Calculated properties

According to TPSS, BiBa₄Sb [I4mm] (-1% biaxial strain in the (001) plane) has a calculated electronic band gap of 0.00 eV.